First-principles data

According to rev-vdW-DF2, the band of the O-H stretch of hydrogen-bonded OH bonded to Si (one mode per cell) at the reacting site after the step O-HfCl3* + tBuOH → O-HfCl2(OtBu)* + HCl (earlier: HfCl4 binds at O-H and loses Cl as HCl) on α-cristobalite SiO2(101) with 4.9 single silanols per nm² (1.6 nm² cell) (remark: the product may have lower forms) has a mean length of the stretching bonds of 0.996 Å.